Computed values

formula  space group  case  theory  remark  result
Bi2OS2  No. 129  Si_i center  a hydrogen-like model (on r2SCAN+rVV10's band mass)  a hydrogen-like estimate  defect's donor level, below the conduction-band bottom 0.00 eV
PtGe64  No. 166  Rh_i center  a hydrogen-like model (on r2SCAN's band mass)  a hydrogen-like estimate  defect's donor level, below the conduction-band bottom 0.00 eV; defect's deepest level, from the nearer band edge 0.00 eV
β-Zn2V2O7  C2/m  Ti on V's site  r2SCAN, against HSE06's band edges  -  defect's donor level, below the conduction-band bottom 2.53 eV; defect's acceptor level, above the valence-band top 1.05 eV; defect's deepest level, from the nearer band edge 1.05 eV; peak of the defect's emission 1.89 eV; defect's classical barrier to capture 0.82 eV
Ag2HgSnTeS3  No. 8  F_i center  r2SCAN+rVV10, against HSE06's band edges  -  defect's donor level, below the conduction-band bottom 0.55 eV; defect's acceptor level, above the valence-band top 0.11 eV; defect's deepest level, from the nearer band edge 0.11 eV
molybdenum(IV) sulfide  No. 194  Sn_S center  r2SCAN+rVV10, against HSE06's band edges  relaxed again to a volume 9% larger than its try's  defect's donor level, below the conduction-band bottom 1.33 eV; defect's acceptor level, above the valence-band top 0.67 eV; defect's deepest level, from the nearer band edge 0.67 eV
SrPdTeO6  No. 149  Te_Pd center  r2SCAN, against HSE06's band edges  -  defect's donor level, below the conduction-band bottom 0.99 eV; defect's deepest level, from the nearer band edge 0.99 eV
CaTa4O11  P6322  Cr on Ta's site  r2SCAN, against HSE06's band edges  -  defect's donor level, below the conduction-band bottom 3.56 eV; defect's acceptor level, above the valence-band top 1.93 eV; defect's deepest level, from the nearer band edge 2.52 eV
Ag3Ge5P6  I-43m  interstitial Cl  a hydrogen-like model (on r2SCAN's band mass)  a hydrogen-like estimate  defect's donor level, below the conduction-band bottom 0.01 eV; defect's deepest level, from the nearer band edge 0.01 eV
Ag4CdGe2S7  Cc  interstitial Cl  r2SCAN, against HSE06's band edges  -  defect's donor level, below the conduction-band bottom 0.93 eV; defect's acceptor level, above the valence-band top 0.93 eV; defect's deepest level, from the nearer band edge 0.93 eV
SrSbSe2F  No. 129  Zn_i center  a hydrogen-like model (on r2SCAN+rVV10's band mass)  a hydrogen-like estimate  defect's donor level, below the conduction-band bottom 0.00 eV; defect's deepest level, from the nearer band edge 0.00 eV
y-YDS  -  Au_i center  r2SCAN, against HSE06's band edges  -  defect's donor level, below the conduction-band bottom 2.86 eV; defect's acceptor level, above the valence-band top 4.22 eV; defect's deepest level, from the nearer band edge 2.86 eV
copper(I) tetracyanoborate  No. 215  H_i center  r2SCAN, against HSE06's band edges  -  defect's donor level, below the conduction-band bottom 3.96 eV; defect's deepest level, from the nearer band edge 1.53 eV; defect's acceptor level, above the valence-band top 3.30 eV; formation energy of interstitial H⁺ at the valence-band top 0.74 eV
Sc3IrO6  No. 148  Rh_i center  r2SCAN, against HSE06's band edges  -  defect's donor level, below the conduction-band bottom 2.71 eV; defect's acceptor level, above the valence-band top 1.47 eV; defect's deepest level, from the nearer band edge 1.58 eV
Ag2CuPS4  No. 82  H_i center  r2SCAN, against HSE06's band edges  -  defect's donor level, below the conduction-band bottom 0.94 eV; defect's deepest level, from the nearer band edge 0.94 eV; defect's acceptor level, above the valence-band top 1.40 eV; formation energy of interstitial H⁺ at the valence-band top 0.48 eV
CdIn4As4Se  No. 160  Cu_i center  a hydrogen-like model (on r2SCAN+rVV10's band mass)  a hydrogen-like estimate  defect's donor level, below the conduction-band bottom 0.00 eV; defect's deepest level, from the nearer band edge 0.00 eV
Al2Si2O7  C2/c  interstitial As  r2SCAN, against HSE06's band edges  -  defect's donor level, below the conduction-band bottom 3.47 eV; defect's acceptor level, above the valence-band top 5.37 eV; defect's deepest level, from the nearer band edge 3.47 eV